Simulation summary

At the r²SCAN level, CuI (F-43m) (under uniaxial tension along [100], all other stress components relaxed) (remark: past the first instability in r2SCAN) shows a length of the most stretched Cu–I bond at 60% tensile strain of 3.070 Å, a length of the most stretched Cu–I bond at 62.5% tensile strain of 3.099 Å, a length of the most stretched Cu–I bond at 65% tensile strain of 3.129 Å, a length of the most stretched Cu–I bond at 67.5% tensile strain of 3.157 Å and a length of the most stretched Cu–I bond at 70% tensile strain of 3.185 Å.